r2SCAN ΔSCF predicts that a Ga atom (with a share of the trapped electrons; neighbours O at 1.93, 1.94 and 1.96 Å; nearest metal Ga at 2.58 Å; 3.93 Å from the defect) at interstitial H (charge -1; as a hydroxyl; nearest metals Ga at 2.5 Å, Zn at 2.5 Å, Zn at 2.5 Å, Ga at 3.0 Å and Ga at 3.0 Å) in amorphous Ga-Zn oxide (Ga:Zn = 2:1) (remark: not checked against measurements; a learned potential made the glass; metals trap two of the electrons; includes a lasting rearrangement of the glass; without the cell's charged background, about 0.2 eV higher per unit of positive charge) has a XPS chemical shift ΔEb of the Ga 2p level relative to its mean in the defect-free film of 0.01 eV.
PBEsol on r2SCAN geometries predicts that Ni impurity in niobium trialuminide (I4/mmm, tetragonal) (chemical potentials bounded by the elemental phases or spontaneous vacancy formation, competing compounds not considered) (remark: the same calculation in r2SCAN missed its lab check) has an activation energy for Al-vacancy-mediated diffusion at equilibrium under Nb-rich conditions, referenced to the most stable site of 3.74 eV and an Al-rich equilibrium activation enthalpy of diffusion via V_Al, with its most stable site as the zero of energy of 5.04 eV.
r2SCAN+rVV10 gives Mo substituting for Co at the coincidence interface of Si-terminated CoSi2(111) with two sheets of graphene (substituting for Co 2.0 Å from the interface plane, one solute atom per 1.10 nm², matched at 3:7 surface cells, rotated by 10.9°, graphene strained by 0.1% and 0.1%) (remark: not checked against measurements; an idealized interface, with no sites tried inside the graphene; a lower, rearranged form isn't counted) a segregation energy from its most stable form, off the lattice sites beside an empty Co site, in bulk CoSi2 (negative if bound) of -0.68 eV.
r2SCAN + T-matrix and Boltzmann transport predicts that an interstitial Cl atom in wurtzite gallium nitride (1×10²⁰ cm⁻³ of defects in the +1 charge state, neglecting phonon-carrier scattering) (remark: this method missed its lab check on dopants that give free carriers; the defect's scattering is probably a little low) has a κL (⊥ c, 300 K) of 71.2 W/(m·K) and a κL ∥ c at 300 K of 65.6 W/(m·K).
r2SCAN+rVV10//rev-vdW-DF2 gives CHCHCCHCHCHCCO* dissociation into CHCHCCHCHCHC* and CO* on Rh(100) (remark: the same calculation in rev-vdW-DF2 missed its lab check) an activation barrier relative to the adsorbed reactant of 0.62 eV.
r2SCAN gives a pair made of Ti at the Hf position and an interstitial N atom in monoclinic hafnium oxide (total magnetic moment 1 μB for q = -2 and 0 μB for q = -3, metastable configuration at q = -2) (remark: one charge is never the lowest (negative U); the same atoms are lower as another defect; the host also self-traps holes; such energies were too low in their lab check) an Eem for hole capture at q = -3 (vertical, if radiative) of 0.54 eV and a vertical valence-band-to-defect transition energy, initial charge -2 of 3.66 eV.
r2SCAN gives an O atom (bonded to 4 In; 2.80 Å from the defect) at an O vacancy holding two H (charge 0; as two H on metals; the missing O was bonded to 2 In and 1 Ga; nearest metals In at 1.8 Å, In at 2.1 Å, Ga at 2.9 Å, In at 3.2 Å and In at 3.5 Å) in amorphous mixed oxide of indium, gallium and zinc in the atomic proportions 10:1:1 (remark: not checked against measurements; a learned potential made the glass; with the core hole its sign may differ) an initial-state O 1s binding energy relative to the average for oxygen in the defect-free film of 0.31 eV and an initial-state oxygen 1s core-electron binding energy minus that of the same atom without the defect of 0.06 eV.
r2SCAN+rVV10 predicts that the band of the rock of CH3 bonded to Si (the 2nd highest in wavenumber of 3 such; 2 modes per cell) at the reacting site before the step O-SiMe3* + TiCl4 → O-TiCl3* + SiMe3Cl (earlier: SiMe3(NMe2) binds at O-H and loses NMe2 as HNMe2) on hydroxylated α-Al2O3(0001), with 15.3 bridging OH per nm² (1.4 nm² cell) has a share of the assigned vibration in the band of 57 %.
r2SCAN ΔSCF predicts that an added O atom (bonded to 1 Si at 1.58 Å and 1 Ti at 1.84 Å with an angle of 134°; 1.8 Å into the amorphous SiO2 from the electrode's outer plane) at interstitial O (1.8 Å into the amorphous SiO2 from the electrode's outer plane) in a stack of amorphous SiO2 between TiN(001) electrodes with 1.7 more O per nm² (remark: atoms' shifts narrowly missed their lab check; one small model of the interface; the oxide's binding energies are probably too high) has an O 1s BE (vs. EF, calibrated to one measured line) of 530.56 eV.
PBEsol ΔSCF on r2SCAN+rVV10 geometries gives an O atom (in C2H5O; bonded to C, and to Sn of the surface; accepting 2 H bonds from O) of the adsorbed product of the step OH* + EtOH → OEt* + H2O on rutile SnO2(110) bearing terminal and bridging OH at 4.7 and 4.7 nm⁻² respectively (adsorbed at an areal density of 0.78/nm²) (remark: its lab check passed, but had no case like this; the product may have lower forms) an O 1s binding energy (referenced to the vacuum level of the adsorbate-free surface, calibrated to one measured line) of 536.24 eV and an oxygen 1s core-electron binding energy shift (ΔCEBE) from the same level in the substrate of 0.29 eV.
LAK on r2SCAN geometries gives a Zn atom (bonded to 4 O; 2.60 Å from the defect) at interstitial H (charge +1; as a hydroxyl; nearest metals Zn at 2.3 Å, Zn at 2.3 Å, Zn at 2.6 Å, Zn at 2.6 Å and Zn at 2.7 Å) in non-crystalline In-Zn oxide of metal composition In:Zn = 1:5 (remark: such values missed their lab check; a learned potential made the glass) a C_Q(⁶⁷Zn) of 17.6 MHz.
PBEsol ΔSCF on r2SCAN+rVV10 geometries predicts that an O atom (in CH2O2; bonded to H and C) of reacted HCOOH (inserted into a surface Si-Si bond) on F-terminated Si(100)-(2×1) (one F per dimer atom) (adsorbed at an areal density of 0.85/nm²) (remark: other products may be lower) has an O 1s binding energy (referenced to the vacuum level of the adsorbate-free surface, calibrated to one measured line) of 539.31 eV.
r2SCAN predicts that a freestanding (010) thin film (t = 0.74 nm) of dinickel silicide (Pnma, orthorhombic) (4-layer slab at 300 K, current in the [001] direction) (remark: not checked against measurements) has a width-normalised ballistic conductance for a chemical potential shift of -0.2 eV of 4.69 G₀/nm, a width-normalised ballistic conductance for a chemical potential shift of -0.1 eV of 4.77 G₀/nm, a width-normalised ballistic conductance for a chemical potential shift of +0.1 eV of 6.70 G₀/nm and a width-normalised ballistic conductance for a chemical potential shift of +0.2 eV of 6.79 G₀/nm.
HSE06 predicts that interstitial O near the interface of HfO2/SiO2 on Si(110) (0.4 Å on the Si side of interface 1, the top Si(110) face under SiO2, coordinated by 2 Si at charge 0 and by 2 Si at charge -2) (remark: one site in one model; one charge is only metastable; its depth differs with its charge; this method missed its lab check; includes rebonding) has a ΔQ between the relaxed geometries of charge states 0 and -2 of 20.6 amu^½ Å.
HSE06 ΔSCF on r2SCAN+rVV10 geometries gives a C atom (in C6H17HfN2; bonded to 3 H and N; 3.2 Å above the adsorbate-free surface's top heavy atom) of the adsorbed product of the step O-Hf(NEtMe)3* + H2 → O-HfH(NEtMe)2* + HNEtMe (earlier: Hf(NEtMe)4 binds at O-H and loses NEtMe as HNEtMe) on α-cristobalite SiO2(101) with 4.9 single silanols per nm² (coverage 0.61 per nm²) (remark: not checked against measurements; the product may have lower forms) a core-level shift of C 1s, referenced to C bonded to 3 H and N in isolated Hf(NEtMe)4, mean of 4 such atoms of 0.39 eV.
r2SCAN gives cubic SiC (3C, F-43m) with 3.12% of the carbon atoms replaced by manganese (1.5×10²¹ cm⁻³) (periodic charge-neutral dopants, lattice of the undoped crystal from r2SCAN, site point group m, no spin-orbit coupling) (remark: not checked against measurements; another form is close in energy, and other methods may prefer it; the valence band edge is ill-defined) a computed mean energy of the third-lowest minority-spin impurity band in the gap (above the valence band edge) of 1.47 eV, a computed bottom of the third-lowest minority-spin impurity band in the gap (above the valence band edge) of 1.34 eV, a computed top of the third-lowest minority-spin impurity band in the gap (above the valence band edge) of 1.59 eV, a filling of the third-lowest minority-spin impurity band in the gap of 100 %, a share on Mn of the third-lowest minority-spin impurity band in the gap of 66 % and a share on Mn's neighbors of the third-lowest minority-spin impurity band in the gap of 8.0 %.